Calculations on the H_{i}–Re_{W} complex in 2H-tungsten diselenide (2H, lattice fixed at experiment, q = +1, C2v) with r²SCAN yield a mean bond length d_H–W from the defect H to its 2 nearest W atoms (72-atom host supercell, 1×1×1 k-mesh) of 1.837 Å and a net integrated spin magnetization of 1 Bohr magnetons.